Calculated properties

According to DD-PBE0 on HSE06 geometries, an Al–Al defect pair (Al_Si–Al_Si) in tetragonal zirconium(IV) silicate (ZrSiO4) [I4_1/amd] (charge -1, spin 1/2, about Cs symmetry, nucleus: Zr with 8 O at 2.08 to 2.32 Å, 2.22 Å from the atom with the most spin) (remark: this charge is never the stable one; the isotropic part is numerically unsure by about 3 MHz; the isotropic part lacks core polarization) has a ⁹¹Zr isotropic hyperfine coupling constant of 8.87 MHz.

According to DFT-HSE06, Pd on Al's site in Al7BN8 [Cm] (an ordered alloy, on the 4b site with 4 N neighbours at a mean 1.90 Å) has a distance between Pd and its nearest neighbor N in the +3 charge state of 2.02 Å, a Pd off-site displacement, q = +3 of 0.33 Å, a distance between Pd and its nearest neighbor N in the +2 charge state of 2.07 Å, a Pd off-site displacement, q = +2 of 0.34 Å, a distance between Pd and its nearest neighbor N in the 0 charge state of 2.03 Å and a Pd off-site displacement, q = 0 of 0.33 Å.

At the DFT-PBEsol level, polar orthorhombic (Pca21) Hf0.5Zr0.5O2 with La on 3.12% of the cation sites and F on 1.56% of the anion sites (stress-free, one quasi-random Zr16Hf15LaO63F cell, uniform polarization reversal through the tetragonal structure) (remark: the same calculation in r2SCAN+rVV10 missed its lab check; real films switch at far lower fields) shows an intrinsic Ec from the steepest slope of the path (forward) of 12.5 MV/cm and a backward intrinsic coercive field (maximum-slope estimate from the switching path) of 12.7 MV/cm.

At the PBEsol ΔSCF on HSE06 geometries level, a Si atom (bonded to 1 S at 2.13 Å and 3 Si at 2.31 to 2.34 Å; bonded to the added S; 1.3 Å into the Si from the interface) at a Si dangling bond (backed by three Si, a model of the Pb1 centre) with added SH (charge 0; 0.4 Å into the Si from the interface) in a stack of Si4O5N2-covered Si(001) (remark: atoms' shifts narrowly missed their lab check; one small model of the interface; the frozen core made Si's shifts 12% too large in test molecules) shows a ΔBE(Si 2p) vs. the interior mean of defect-free Si of 0.18 eV, an initial-state contribution to the Si 2p core-level shift relative to the mean line position inside the defect-free Si of -0.06 eV and a Si 2p final-state shift, referenced to the mean peak position in the interior of the pristine Si of 0.24 eV.

According to LAK on r²SCAN geometries, an In atom (bonded to 6 O at 2.09 to 2.59 Å) in amorphous ternary oxide containing indium and zinc in a mole ratio of 1 to 1 (defect-free quenched configuration #5) (remark: such values missed their lab check, which had only other elements; a learned potential made the glass) has a ¹¹⁵In quadrupolar coupling constant C_Q of -237 MHz.

According to HISS, an O-site vacancy (V_O) in α-beryllium monoxide (net magnetization 0 μB (q = -2), 1 μB (q = -3)) (remark: a lower electronic state was found; one charge is never the lowest (negative U); such values missed their lab check) has a vertical optical ionization energy, electron to the conduction band, initial charge state -3 of 3.53 eV and an Eem^vert (h⁺ capture, initial q = -3) of 7.31 eV.

According to r²SCAN+rVV10, the band of the umbrella of CH3 bonded to N (6 modes per cell) at the reacting site after the step O-SiMe3* + Sn(NMe2)4 → O-Sn(NMe2)3* + SiMe3(NMe2) (earlier: SiMe3(NMe2) binds at O-H and loses NMe2 as HNMe2) on α-cristobalite SiO2(101) surface with 4.9 single silanol groups per nm² (1.6 nm² surface cell) (remark: such values missed their lab check in r2SCAN+rVV10; the product may have lower forms) has a harmonic band position averaged over modes with intensities as weights of 1442 cm-1 and a harmonic frequency with H replaced by D of 1082 cm-1.

At the r²SCAN+rVV10 level, a top Al atom (originally bonded to 3 F and 3 O) carrying 2 CH3 (the surface has 2 F fewer) on fluorinated α-Al2O3(0001), with 10.2 F per nm² (in a rebuilt form of the surface, 1.37 nm² cell) (remark: a state may be metastable; the surface has many rebuilt forms, and lower ones may exist) shows a Δz of the Al atom (positive outward) of 0.57 Å.

At the DFT-HSE06 level, Sb replacing La (Sb_La) in cubic lanthanum sesquioxide [Ia-3] (Wyckoff 8a site, 6-fold coordinated by O, mean neighbour distance 2.45 Å) shows a highest stable charge state of 2 e and a q_min (lowest stable charge state) of -2 e.

According to DFT-r2SCAN, interstitial La at the 90° Shockley partial in Si [Fd-3m] (Burgers vector 1/6⟨112⟩, line along ⟨110⟩, glide plane (111), core structure: glide set, with the single-period reconstruction, one defect per 15.4 Å of line) (remark: this method missed its lab check; the clean core has a lower form, which was corrected for) has a defect–dislocation binding energy for q = +1, positive for attraction of 2.80 eV.

According to PBEsol on HSE06 geometries, a regular Si-Si bond with added NH (charge 0; 0.8 Å into the Si from the interface; nearest its centre are N at 0.0 Å, H at 1.0 Å and Si at 1.7 Å) in a stack of nitrogen-containing SiO2 on the (001) surface of silicon (remark: atoms' shifts narrowly missed their lab check; one small model of the interface) has a defect-induced initial-state Si 2p CLS of a single atom at 3.3 Å from the centre of the defect of 0.04 eV, a mean initial-state Si 2p core-electron binding energy shift (ΔCEBE) induced by the defect on 2 atoms lying 3.4 Å from its centre, the lower in value of 2 classes at that radius of -0.01 eV, a defect-induced Si 2p core-level binding energy shift (initial-state approximation, single atom at 3.4 Å from the defect centre, higher-valued of 2 groups there) of 0.10 eV, a defect-induced initial-state O 1s CLS of a single atom at 3.6 Å from the centre of the defect of 0.05 eV, an initial-state Si 2p core-level shift (CLS) in binding energy due to the defect for a single atom at 3.9 Å from its centre (lower in value of 2 inequivalent sites there) of -0.16 eV and a defect-induced Si 2p core-level binding energy shift (initial-state approximation, single atom at 3.9 Å from the defect centre, higher-valued of 2 groups there) of 0.02 eV.

According to r²SCAN ΔSCF on r²SCAN+rVV10 geometries, a surface Ti atom (bonded to 5 N, and to N of the adsorbate; level with the adsorbate-free surface's top heavy atom; one of 2 alike) beside the adsorbed product of the step SiH(NMe2)3 → SiH(NMe2)2* + NMe2* on bare TiN(100) (coverage 0.86 per nm²) (remark: its lab check passed, but had no case like this; the program warned about the relaxation's electronic state; its calibration, in a metal, may not carry over; the product may have lower forms) has a Ti 2p3/2 BE (vs. EF, one-point calibration to experiment) of 454.99 eV.